formula  symmetry  case  method  remark  result
the reaction NH2* + O* → NH* + OH* on Al/Ir-terminated IrAl(110)  -  -  harmonic transition-state theory on RPBE//rev-vdW-DF2  -  log₁₀(k_1/s⁻¹), forward step, per site with θ = 1 for each adsorbed reactant, T = 200 °C 3.2; log₁₀(k_1/s⁻¹), forward step, per site with θ = 1 for each adsorbed reactant, T = 300 °C 4.9; log₁₀(k_1/s⁻¹), forward step, per site with θ = 1 for each adsorbed reactant, T = 400 °C 6.1; common logarithm of the rate constant of the back reaction in s⁻¹ per site, at 300 °C and unit coverages 6.5
pair of (001) TiN electrodes separated by amorphous HfO2 and amorphous SiO2 (stack enriched in O by 1.7 atoms/nm²)  -  Si atom (bonded to 3 O at 1.60 to 1.61 Å and 1 F at 1.63 Å; bonded to the added F; 3.6 Å into the amorphous SiO2 from the electrode's outer plane) at F on O's site (2.1 Å into the amorphous SiO2 from the electrode's outer plane) in a stack  LAK ΔSCF on r2SCAN geometries  atoms' shifts narrowly missed their lab check; one small model of the interface; the oxide's binding energies are probably too high  Si 2p BE (vs. E_F, calibrated to one measured line) 104.57 eV
freestanding (211)-oriented antipolar Pbca ZrO2 thin film with a thickness of 5 cation layers  -  Miller indices referred to a 10.1 × 5.3 × 5.1 Å cell, under +1.5% biaxial strain, clean surfaces  r2SCAN+rVV10  not checked against measurements  mean surface M–(μ_2-O) bond distance 2.00 Å; Bader partial charge averaged over surface oxygen atoms bridging 2 cations -1.25 e; mean surface M–(μ_3-O) bond distance 2.19 Å; Bader partial charge averaged over surface oxygen atoms bridging 3 cations -1.34 e; mean surface M–(μ_4-O) bond distance 2.21 Å; Bader partial charge averaged over surface oxygen atoms bridging 4 cations -1.35 e
LaSi2  I41/amd  La-Si divacancy  r2SCAN meta-GGA  this method missed its lab check on diffusion in compounds; a lower path may exist  migration barrier in the basal plane 1.84 eV; activation enthalpy of diffusion perpendicular to c, ΔH_f + ΔH_m, at stoichiometry and 300 °C 3.35 eV; activation energy for migration along [001] 1.84 eV; defect formation energy plus migration barrier along the c axis, stoichiometric crystal at 300 °C 3.35 eV
hydrolytic cleavage of the Si–F bond in Si(OH)3-F in liquid water  -  in neat water with 3 additional explicit waters, associative route  LC-ωPBE-D3(BJ)/SMD//B3LYP-D4  this method missed its lab check  Gibbs energy of activation at 25 °C taken as the largest increase from the reactants or any preceding minimum 76.8 kJ mol⁻¹; log10 of the per-bond transition state theory rate in s⁻¹ at 25 °C in pure H2O -0.7
YAl3N4  Cm  Mn on Y's site, an ordered alloy  HSE06 hybrid DFT  -  d_NN(Mn–N) at q = +2 1.75 Å; displacement of Mn from the lattice site in charge state +2 0.02 Å; d_NN(Mn–N) at q = +1 1.84 Å; displacement of Mn from the lattice site in charge state +1 0.02 Å; d_NN(Mn–N) at q = 0 1.88 Å; displacement of Mn from the lattice site in charge state 0 0.04 Å
amorphous Si3N4 with 4.3 NH2 and 4.3 NH per nm²  -  bis(tert-butylimido)bis(dimethylamido)molybdenum adsorbed on a full inhibitor layer of acetic acid (bound by AcOH + NH2* → C2H3O2* + NH3; 4.3 per nm²), 1.16 nm² cell  transition-state theory on HSE06-D3(BJ)//r2SCAN+rVV10  not checked against measurements; crowded by its periodic images; one patch of a glass that a learned potential made; the slab has a lower form; with estimated vibrations  E_a(molecular desorption, 250 °C) in the Arrhenius rate law 0.86 eV; decadic logarithm of the molecular desorption rate constant in s⁻¹ at 150 °C 9.4; decadic logarithm of the molecular desorption rate constant in s⁻¹ at 250 °C 11.4; decadic logarithm of the molecular desorption rate constant in s⁻¹ at 350 °C 12.7
electron-induced breakup of a free Ir(SiH3) molecule into atomic iridium, the SiH3⁺ cation and 2 outgoing electrons  -  -  PBE0-D3(BJ)//ωB97X-D3(BJ)  not checked against measurements  thermodynamic threshold energy at 0 K 11.25 eV
the reaction SiH2OCH(CH2N(CH3)2)(CH3)* → SiHOCH(CH2N(CH3)2)(CH3)* + H* on Cu(111)  -  -  optB88-vdW//rev-vdW-DF2  the same calculation in rev-vdW-DF2 missed its lab check  activation energy from the adsorbed reactant 0.23 eV
gaseous MoF3  -  name: molybdenum trifluoride  ωB97M-V without VV10//ωB97X-D3(BJ)  -  permanent dipole moment (PDM) 0.01 D
a Ge dangling bond (backed by three Ge) with N in place of the Ge near the interface of Al2O3 on Ge(001)  -  0.5 Å into the Ge from interface 2, the lower (001) face of Ge against Al2O3  HISS  one site in one model; not checked against measurements  passivation reaction energy (negative if exothermic) exchanging atoms with N2 molecules and Ge (Fermi level at mid-gap of Ge) 0.74 eV
Zr-doped m-HfO2 (P21/c), 75 cat% Zr  -  no applied stress, one SQS realization with cell contents Zr24Hf8O64  r2SCAN+rVV10  -  mean Born dynamical charge of Zr 5.28 e; mean Born dynamical charge of Hf 5.21 e; mean Born dynamical charge of O -2.63 e
12.5 cat.% Y-doped ZrO2 in the m-phase (P21/c) with 3.12% of its O sites vacant for charge balance and the dopants progressively filling adjoining cation layers perpendicular to the b direction of the ferroelectric cell  -  relaxed lattice, Zr28Y4O62 simulation cell  r2SCAN meta-GGA  not checked against measurements; the polar phase is strongly distorted  energy referenced to the polar Pca21 structure -15.0 meV per formula unit
SiO2/Al0.25Ga0.75N (polar faces)  -  O atom (bonded to 2 Si at 1.61 to 1.62 Å with an angle of 130°; 6.2 Å into the amorphous SiO2 from the interface at the N face (000-1) of Al0.25Ga0.75N) in a stack  PBEsol ΔSCF on HSE06 geometries  atoms' shifts narrowly missed their lab check; one small model of the interface  O 1s XPS peak shift towards higher binding energy from the average position inside the amorphous SiO2 -0.02 eV; O 1s XPS shift (initial-state part, referenced to the average peak position inside the amorphous SiO2 film) -0.14 eV; electronic relaxation contribution to the O 1s BE shift from the average over interior oxygen atoms of the amorphous SiO2 0.12 eV
anatase TiO2  I41/amd  In on Ti's site, in the growth that favours it most, with chemical potentials relative to the elements of -2.98 eV for In and -7.8 eV for Ti  r2SCAN with HSE06 band edges  not checked against measurements  formation energy at the VBM for charge state 0 2.49 eV; formation energy at the VBM for charge state -1 3.34 eV; formation energy (E_F = E_g/2) 1.52 eV
amorphous In-Ga-Zn oxide (In:Ga:Zn = 2:2:1)  -  14 Zn atoms, defect-free, quenched sample 3  LAK on r2SCAN geometries  such values missed their lab check; a learned potential made the glass  overall mean magnitude of the ⁶⁷Zn NMR quadrupolar coupling C_Q 25.0 MHz; mean absolute value of C_Q (e²qQ/h) for ⁶⁷Zn in the 8 ZnO4 polyhedra 22.4 MHz; mean absolute value of C_Q (e²qQ/h) for ⁶⁷Zn in the 3 ZnO5 polyhedra 19.1 MHz
SiH3SiH2SiH2 adsorbate on the silicon-terminated (111) face of CoSi2 already covered by 16.1 additional silicon atoms per square nanometer  -  cell cross-section 1.12 nm^2  optB88-vdW//rev-vdW-DF2  the same calculation in rev-vdW-DF2 missed its lab check on clean surfaces; a pose with a barely broken bond is lower; an adsorbed state may be short-lived  adsorption energy difference from the bare surface (positive if weaker) 0.07 eV
one Bi atom on substrate-free monolayer 1H-TaS2 with an isolated O_S point defect in the top S sublayer  -  at its adsorption site for approach from above, sheet supercell of 48 atoms  rev-vdW-DF2  -  work function of the atom-bearing side 5.22 eV
AuCu3-type MgPd3  -  -  TASK  not checked against measurements  ρλ at constant λ 9.06 ×10⁻¹⁶ Ω m²
bare TiN(100)  -  surface Ti atom (bonded to 5 N, and to O of the adsorbate; level with the adsorbate-free surface's top heavy atom; one of 2 alike) beside reacted EtCOOH (split into C3H5O2 (on Ti) and H (on Ti)), coverage 0.86 per nm²  PBEsol ΔSCF on r2SCAN+rVV10 geometries  its lab check passed, but had no case like this; its calibration, in a metal, may not carry over; other products may be lower  Ti 2p3/2 BE (vs. E_F, one-point calibration to experiment) 455.09 eV
N vacancy close to the GaN(0001)/Al2O3 interface  -  3.5 Å into the GaN from interface 2 (N-face (000-1) GaN against Al2O3), site bonded to 4 Ga  HSE06 hybrid DFT  one site in one model; shallow levels aren't counted  stable defect charge at E_F − E_V = 0, with E_V that of GaN 3 e; q (E_F at GaN CBM) -1 e
a-In–Ga–Zn–O with cation ratio In:Ga:Zn = 2:1:3  -  O atom (bonded to 2 In and 2 Zn; 2.65 Å from the defect) at an O vacancy (charge +2; the missing O was bonded to 1 In, 1 Ga and 2 Zn; nearest metals Zn at 2.1 Å, Zn at 2.2 Å, In at 2.4 Å, Ga at 2.5 Å and In at 3.0 Å)  r2SCAN meta-GGA  such values missed their lab check; a learned potential made the glass  C_Q(¹⁷O) 1.14 MHz; electric-field-gradient (EFG) asymmetry η 0.75
Al2O3  -  recoiling O atom, corundum structure, bonded to 4 Al, 190-atom cell at 0 K, kicked about 3° off the line of one of its bonds, towards that neighbour, 3° from pointing at a bonded neighbour, 120° from the c axis, on a line that passes 0.1 Å from the Al atom 1.9 Å ahead, one trajectory after a recoil of 42.8 eV  HSE06 on r2SCAN geometries  not checked against measurements  stored energy of the relaxed damage 5.82 eV
the gas-phase dissociation Hf(NMe2)3(OH) → Hf(NMe2)2(OH) + NMe2  -  -  r2SCAN-D4//ωB97X-D3(BJ)  not checked against measurements  D_0 3.83 eV
amorphous oxide of In and Ga in the atomic ratio 1:1  -  In atom (neighbours O at 2.08, 2.14, 2.26, 2.33 and 2.41 Å; H at 1.78 Å; nearest metal Ga at 2.92 Å; 1.78 Å from the defect) at interstitial H (charge -1; as H on metal; nearest metals In at 1.8 Å, Ga at 2.1 Å, In at 2.3 Å, Ga at 3.3 Å and In at 3.4 Å)  LAK on r2SCAN geometries  such values missed their lab check, which had only other elements; a learned potential made the glass; usually not the lowest form at this charge  ¹¹⁵In quadrupolar coupling constant C_Q 329 MHz; electric-field-gradient (EFG) asymmetry η 0.53
gas-phase reaction SiI → Si + I  -  -  ωB97M-V//PBE0-D3(BJ)  -  bond-breaking enthalpy at 298 K 291.0 kJ mol⁻¹; Gibbs free energy of reaction at 298 K and 1 bar 263 kJ mol⁻¹; Gibbs free energy of reaction at 500 K and 1 bar 243 kJ mol⁻¹; Gibbs free energy of reaction at 700 K and 1 bar 224 kJ mol⁻¹
Al1 Cu1  C2/m, No. 12  Si_Cu defect, Cu(4i) site with d_NN = 2.38 Å (to Al), cell angle β = 125°  r2SCAN meta-GGA  -  relaxation volume in a 240-site supercell 4.1 Å^3; d_min(defect–Cu) 2.42 Å; Si defect-atom offset from the site center, Δr 0.06 Å; Bader charge on the Si point-defect atom -1.81 e
Ge-I  -  S_Ge defect, N↑ − N↓ equivalent to 1 μB at q = +1 and 0 μB at q = 0  DD-r2SCAN  it has rearranged away from the named sites; one vibration describes it poorly; from an extrapolated curve; such values missed their lab check  Huang–Rhys factor for lattice relaxation after the charge-state change 0 → +1, evaluated in charge state +1 37
rhombohedral BaTiO3  -  As_O defect  DD-RSH-CAM  a charge may not be stable; this method missed its lab check on levels  300 K emission peak width (FWHM) for capture of a VBM hole by the -1 charge state 0.57 eV
freestanding (100)-oriented antipolar Pbca Hf0.5Zr0.5O2 thin film with a thickness of 6 cation layers  -  bare 2×1 slab, Hf and Zr on alternating cation planes, indices based on a 10.0 × 5.2 × 5.1 Å unit cell  HSE06 on r2SCAN+rVV10 geometries  this method missed its lab check; the k-mesh can miss a band edge  ionisation potential from the bulk valence band maximum averaged over the two faces 9.31 eV
uncovered Al(100) substrate  -  recoil ejection of Al from the surface, kick 25° from the outward normal at a random open azimuth to the Al atom, which has 8 Al-Al bonds to the surface and is outermost, 1.27 nm² cell at 0 K, one trajectory after a recoil of 5.666 eV  r2SCAN molecular dynamics  -  magnetisation integrated within the Al's atomic spheres at t = 9.88 fs 0.00 Bohr magnetons; magnetisation integrated within the Al's atomic spheres at t = 18.82 fs 0.00 Bohr magnetons; magnetisation integrated within the Al's atomic spheres at t = 28.19 fs 0.00 Bohr magnetons; magnetisation integrated within the Al's atomic spheres at t = 38.02 fs 0.00 Bohr magnetons; magnetisation integrated within the Al's atomic spheres at t = 50.18 fs 0.00 Bohr magnetons; magnetisation integrated within the Al's atomic spheres at t = 61.33 fs 0.00 Bohr magnetons
dissociation of H from adsorbed SiH2OC(CH3)(CHC(CH3)(O)), leaving SiHOC(CH3)(CHC(CH3)(O))* with H* also adsorbed, at Ni(111)  -  -  rev-vdW-DF2  this method missed its lab check  activation energy from the adsorbed reactant 0.01 eV